At the RPBE//rev-vdW-DF2 level, MoBr4* → MoBr3* + Br* on Mo(110) precovered with 10.7 CO/nm² (1.12 nm² cell) (remark: any barrier to entering the layer is left out) shows an Ea,app (from the gas-phase reactant) of 1.08 eV.
At the rev-vdW-DF2 level, adsorbed HCOOH → adsorbed COOH + adsorbed H on Ru(0001) bearing 3.1 Me-amd ligands per nm² (1.59 nm² cell, Me-amd: N,N'-dimethylacetamidinate) (remark: this method missed its lab check on clean surfaces' barriers; any barrier to entering the layer is left out) shows an Ea,app (from the gas-phase reactant) of -0.10 eV.
According to optB88-vdW//rev-vdW-DF2, the reaction IrCp(CO)2* → IrCp(CO)* + CO* on Ir(111) precovered with 5.0 O per nm² (1.61 nm² cell) (remark: the same calculation in rev-vdW-DF2 missed its lab check on clean surfaces' barriers) has an Ea,app (from the gas-phase reactant) of -2.22 eV.
At the RPBE//rev-vdW-DF2 level, the reaction RhCp(CO)2* → Rh(CO)2* + (Cp)* on Rh(211) precovered with 7.9 NH per nm² (1.78 nm² cell) shows an Ea,app (from the gas-phase reactant) of 0.36 eV.